{"compound": "Sc2BiTe", "space_group": "R3m", "method": "r²SCAN+rVV10", "permittivity at 633 nm (ε1)": 8.7, "permittivity at 633 nm (ε2)": 13}
{"compound": "C28H32N6", "space_group": "P-1", "method": "r²SCAN+rVV10", "gap slope with pressure [meV/GPa]": -115, "calculated gap slope with log volume [eV]": 1.28, "calculated least direct gap slope with log volume [eV]": 1.20, "hydrostatic bulk modulus [GPa]": 11.2}
{"compound": "NbP2S6", "space_group": "P1", "method": "r²SCAN+rVV10", "mean Bader basin volume (Nb) [Å³]": 13.4, "mean Bader basin volume (P) [Å³]": 11.1, "mean Bader basin volume (S) [Å³]": 27.4}
{"compound": "La6Pt2Sn", "space_group": "Immm", "method": "r²SCAN", "electrons per atom (filled shells, Sn 5s)": 1.4, "band centre from the Fermi level (filled shells, Sn 5s) [eV]": -7.26, "electrons per atom (filled shells, Sn 5p)": 2.9, "band centre from the Fermi level (filled shells, Sn 5p) [eV]": -1.89}
{"compound": "FeWCl5", "space_group": "C2/c", "method": "r²SCAN+U+rVV10 shifted to the HSE06 gap", "onset of direct absorption at 1 per μm [eV]": 3.02, "calculated onset above band gap [eV]": 0.08, "onset of direct absorption at 10 per μm [eV]": 4.71, "direct absorption at 589 nm [per μm]": 0.00, "efficiency of an ideal solar cell 0.5 μm thick by direct absorption [%]": 3.9}
{"compound": "SrY3(BO3)4", "space_group": "R32", "method": "r²SCAN", "mean Bader charge (Sr) [e]": 1.69, "mean Bader charge (Y) [e]": 2.32, "mean Bader charge (B) [e]": 2.42, "mean Bader charge (O) [e]": -1.53}
{"compound": "Ca2ZnO3", "space_group": "Immm", "method": "r²SCAN shifted to the HSE06 gap", "refractive index at 589 nm (along a)": 1.97, "refractive index at 589 nm (along b)": 1.96, "refractive index at 589 nm (along c)": 1.94}
{"compound": "C31H34Co3O6P3", "space_group": "P1", "method": "r²SCAN", "r2SCAN gap without the coupling [eV]": 2.42}